Calculated properties

r²SCAN+rVV10 predicts that C4H4Br2O4 in P21/c, monoclinic has a distance between the nearest hydrogen and oxygen atoms of 1.00 Å, a distance between the nearest carbon and hydrogen atoms of 1.09 Å, a distance between the nearest carbon and oxygen atoms of 1.22 Å and a distance between the nearest carbon and bromine atoms of 1.96 Å.
r2SCAN predicts that BaTi2As2 in I4/mmm, tetragonal has a CIELAB lightness L* of 64, an a* value of -2, a b* (CIELAB color) of -1 and a CIE 1976 a,b chroma of 2.
r2SCAN predicts that MgRhSi in P4/nmm, tetragonal has an imaginary dielectric function ε2 (interband only) at 3 eV of 8.4 and an imaginary dielectric function ε2 (interband only) at 5 eV of 7.5.
r²SCAN+rVV10 gives K2SrNpCl8 in P2/m, monoclinic a distance between the nearest neptunium and chlorine atoms of 2.69 Å, a distance between the nearest strontium and chlorine atoms of 2.94 Å and a distance between the nearest potassium and chlorine atoms of 3.06 Å.